First-principles data

With transition-state theory on optB88-vdW//r2SCAN+rVV10, we obtain for (cyclopentadienyl)tris(dimethylamido)hafnium adsorbed on a full inhibitor layer of butyl(dimethylamino)dimethylsilane (bound by SiMe2(nBu)(NMe2) + H* → SiC6H15* + C2H7N; 2.5 per nm²) on amorphous HfO2 with 6.7 OH per nm² (1.19 nm² cell, gas at 10 Pa) (remark: not checked against measurements; one patch of a glass that a learned potential made; with estimated vibrations) a log10 of the equilibrium fractional coverage of the molecular (non-dissociated) precursor state at 250 °C, ignoring its reactions of -5.8.

Calculations on C on Si's site next to a vacancy of Si in beta-Si3N4 (space group P63/m) (charge 0, spin 1, about C1 symmetry, nucleus: Si with 4 N at 1.72 to 1.74 Å, 1.72 Å from the atom with the most spin) with PBEsol on HSE06 geometries (remark: the ground state is unsure; the isotropic part lacks core polarization) yield an isotropic ²⁹Si hyperfine parameter A_iso of 9.80 MHz and an anisotropic HF interaction constant b for ²⁹Si (defined by A∥ = a + 2b) of -0.64 MHz.

Calculations on the reaction O-MoCl4* + H2S → O-MoCl3(SH)* + HCl (co-reactant's ligand exchange; following O-H* + MoCl5 → O-MoCl4* + HCl; the grafted Mo is bonded to one O of the surface) on α-cristobalite SiO2(101) with 4.9 single silanols per nm² (1.63 nm² cell) with HSE06-D3(BJ)//r2SCAN+rVV10 with a ωB97M-V cluster correction (remark: not checked against measurements) yield an adsorption energy before reaction (negative if bound) of -0.66 eV, a reaction energy from separated reactants to separated products of 0.06 eV, a reaction energy from separated reactants to adsorbed products, before desorption of -0.40 eV and an E_des (product) of 0.46 eV.

Calculations on the breaking of the Ga-N bond in a cluster model of GaN, Ga(OH)2(H2O)-NH2, on reaction with HF in the aqueous phase (microsolvated by 3 extra waters, 1 mol/L etchant, metal binds the entering ligand first) with ωB97M-V/C-PCM//B3LYP-D4 (remark: this method missed its lab check; the metal has fewer neighbors than in many solids, so may react far more easily than its film; the metal may hold too few waters; ωB97M-V's barriers on metals are below measured ones) yield an activation free energy at 25 °C (largest rise from the reactants or any earlier minimum) of 40.1 kJ/mol and a log₁₀(k_TST/s⁻¹) per bond (25 °C, [etchant] = 1 M) of 5.8.